compound, symmetry, case, theory, calculated Eg (direct) [eV]
monoclinic InAl3Ga2N6, Cm, -1.5% biaxial strain in the (001) plane, DFT (LDA), 2.533